Calculated properties

AgSb3 [R-3m] by r²SCAN+D3(BJ) (remark: doubtful: it includes the strain energy of another functional's geometry) → enthalpy of formation 0.12 eV per atom
Ga2S2Te [R-3m] by r²SCAN+D4 → enthalpy of formation -0.49 eV per atom
Ra2TeF2 [I4/mmm] by r2SCAN meta-GGA → enthalpy of formation -3.26 eV per atom
HfScNbB6 [P-6m2] by DFT (PBEsol) → enthalpy of formation -1.01 eV per atom
Cs2FeF6 [P-3m1] by DFT (PBEsol) → enthalpy of formation -2.45 eV per atom
Co3RuCu2Al6 [I4mm] by PET-OMat-S (machine-learned potential) → enthalpy of formation -0.49 eV per atom
PtBi2Se [R-3m] by optB86b-vdW (remark: doubtful: it includes the strain energy of another functional's geometry) → enthalpy of formation -0.25 eV per atom
Rb2NiCl5 [I4mm] by PET-OMat-S (machine-learned potential) → enthalpy of formation -1.45 eV per atom
YScNi2Zn [Imm2] by MACE-MPA-0 (machine-learned potential) → enthalpy of formation -0.46 eV per atom
CoPd2Ge7Sb [P1] by PET-OMat-S (machine-learned potential) → enthalpy of formation -0.08 eV per atom
SrPt2ZnGe [I-4m2] by HSE06 hybrid DFT (remark: doubtful: it includes the strain energy of another functional's geometry) → enthalpy of formation -0.77 eV per atom
GdCrO3 [Pnma] by rMS-RPBEl (remark: not the ground state; doubtful: it includes the strain energy of another functional's geometry) → enthalpy of formation -2.69 eV per atom
Ca3AuSn3Ge2 [P-62m] by DFT (PBEsol) → enthalpy of formation -0.59 eV per atom
Ca4La3YIr4Zn4 [C2] by HSE06 hybrid DFT → enthalpy of formation -0.50 eV per atom
RbAu2AsS4 [I222] by GAM → enthalpy of formation -0.36 eV per atom
ordered Sc0.375In0.25Al0.375N [R3m] by r²SCAN+D3(BJ) → enthalpy of formation -1.30 eV per atom